Crystal; Symmetry; Case; Functional; Remark; Result
tetragonal P42/nmc ZrO2 with In substituting 6.25% of the cation sites and charge-compensating vacancies on 1.56% of the O sites; -; in-plane lattice fixed to the polar phase's (111) plane at -2% biaxial strain, most stable orientation of this phase, one Zr30In2O63 special quasirandom structure; r²SCAN+rVV10; -; "unit-cell volume per cation site 33.54 Å^3; average in-plane stress (positive = tensile, negative = compressive) -2.1 GPa"
amorphous mixed oxide of indium, gallium and zinc in the atomic proportions 4:2:3; -; "11 O atoms (those within 4 Å of the defect) at interstitial H (charge -1; as H on metal; nearest metals Ga at 1.6 Å, Zn at 2.0 Å, In at 2.7 Å, Zn at 3.0 Å and Zn at 3.3 Å)"; DFT-r2SCAN; "not checked against measurements; a learned potential made the glass; usually not the lowest form at this charge; without the cell's charged background, about 0.2 eV higher per unit of positive charge"; average O 1s XPS binding-energy shift (initial-state approximation, referenced to the same atoms without the defect) -0.26 eV
interstitial Ru in amorphous Ta50N32O18; -; initially placed in the largest voids and relaxed, averaged over sites; RPBE on r²SCAN geometries; "the same calculation in r2SCAN missed its lab check; a learned potential made the glass; other atoms move most in some hops; the glass settled further at some sites; single hops understate the barrier to diffusion"; "Em of the easiest single hop 1.48 eV; solution energy at the easiest hop's saddle against bulk Ru 2.28 eV"
interstitial Sr atom in organosilicate glass (SiCOH) with CH3:Si = 1:1; -; q = 0, average of the lowest-energy sites of the cells; HSE06 on r²SCAN geometries; "not checked against measurements; the glass is a bond-switching model"; insertion energy relative to an isolated Sr atom -1.29 eV
anatase TiO2; I41/amd; Fe on Ti's site, charge -1, spin 5/2, about D2d symmetry, nucleus: O with 2 Ti at 1.90 to 1.91 Å and 1 Fe at 2.04 Å, 2.04 Å from the atom with the most spin, mean of 2 alike; r²SCAN on HSE06 geometries; in a test radical the isotropic part was over 25% off the all-electron value; "isotropic ¹⁷O hyperfine constant A_iso -12.1 MHz; anisotropic ¹⁷O hyperfine coupling constant b (A∥ = a + 2b) -2.59 MHz"
clean Si(100)-p(2×2) surface with asymmetric dimers; -; O atom (bonded to H and C, and to Si of the surface) of intact adsorbed MeOH, surface concentration Γ = 0.85 nm⁻²; PBEsol ΔSCF on r²SCAN+rVV10 geometries; not checked against measurements; ΔBE(O 1s) vs. O bonded to H and C in MeOH(g) 0.74 eV
the gas-phase dissociative electron attachment e⁻ + ZrCl2(NMe2) → ZrCl2 + NMe2⁻; -; -; PBE0-D3(BJ)//ωB97X-D3(BJ); not checked against measurements; thermodynamic threshold energy at 0 K 3.62 eV
reaction MoCp(NO)* → Mo(Cp)* + NO* on Mo(110); -; -; r²SCAN+rVV10//rev-vdW-DF2; this method puts whole depositions too far uphill; reaction energy relative to isolated adsorbed species, without coadsorbate interactions 0.19 eV
InGaZnO4 quenched into the amorphous state at 3 K ps⁻¹; -; O atom (bonded to 2 Ga and 1 Zn at 1.81 to 1.93 Å), quenched sample no. 3, free of defects; LAK on r²SCAN geometries; "such values missed their lab check; a learned potential made the glass"; C_Q(¹⁷O) 4.81 MHz
surface reaction Si2H6(ad) → SiH3SiH2(ad) + H(ad) on the Si termination of tetragonal MoSi2(112) in the presence of preadsorbed Si (16.9 atoms per nm²); -; simulation cell of 1.24 nm² in the surface plane; harmonic transition-state theory on optB88-vdW//rev-vdW-DF2; "the same calculation in rev-vdW-DF2 missed its lab check on clean surfaces' barriers; the surface itself rearranges; the layer rearranges into a lower form than its reference; the layer has a lower arrangement that the search missed; counts from the reactant's rearranged layer"; "log10 k_fwd (s⁻¹) at 200 °C 9.2; log10 k_fwd (s⁻¹) at 300 °C 9.7; log10 k_fwd (s⁻¹) at 400 °C 10.1; log10(k_rev/s⁻¹) at 300 °C, per site at unit coverages -0.8"
the aqueous cleavage of the Si-N bond of Si(NHSiH3)2(NH2)-NHSiH3 (a cluster model of silicon nitride) by acid hydrolysis with H3O⁺; -; 3 further explicit waters, etchant at 1 mol/L, associative path; PBE0-D3(BJ)/SMD//B3LYP-D4; "this method missed its lab check; in ωB97M-V/SMD it lies below a neighboring minimum, so is no barrier from that side"; G_rel of the 2nd TS (H transfer, 25 °C, reference: reactants at infinite separation) 6.3 kJ mol⁻¹
initially bare wurtzite ZnO(10-10), after replacing 6.0 O per nm² by S; -; reaction O(surface) + H2S(g) → S(surface) + H2O(g), 1.34 nm² cell; RPBE//r²SCAN+rVV10; not checked against measurements; "average reaction energy from zero to this coverage -0.84 eV; ΔEr averaged over the coverage interval starting at 4.5 nm⁻² and ending at this coverage -0.56 eV"